Calculated properties

Within r²SCAN+D3(BJ), AuF$_2$ [Cmce] (-1% uniaxial strain along [001]) is found to have a longest F–X distance (X = first-shell neighbor) of 2.088 Å and a mean strain normal to the load axis of 0.395 %. Within r²SCAN+D3(BJ), NaLiBaSnO4 [I-4] is found to have a ⟨ε$_∞$⟩ of 3.383, an isotropically averaged refractive index n(λ → ∞) of 1.839 and a double refraction (n$_e$ − n$_o$) of 0.022.